Simulation summary

HSE06 on r2SCAN geometries gives a recoiling Sb atom in antimony telluride (Sb2Te3) (tetradymite structure, site with 6 Te neighbours, 140 atoms, T = 0 K, r2SCAN+rVV10 lattice, knock-on along [-0.07 1 -0.93 -0.04] at 44° to the closest bond direction, path passing 2.0 Å from the Sb atom 3.8 Å ahead, one run, E_PKA = 9.95 eV) (remark: not checked against measurements) an energy stored in the relaxed damage of 2.57 eV.
r2SCAN molecular dynamics gives a recoiling Se atom in tungsten diselenide (WSe2) (2H polytype, coordinated by 3 W, 150-atom supercell, T = 0 K, r2SCAN+rVV10 lattice parameters, recoil direction about 3° from [000-1] and 128° from the direction to a bonded neighbor, impact parameter 0.2 Å with the W atom 4.9 Å ahead) (remark: not checked against measurements; run without spin, though a magnetic state lies lower) an energy stored in the relaxed damage (after a recoil of 46.9 eV) of 8.13 eV.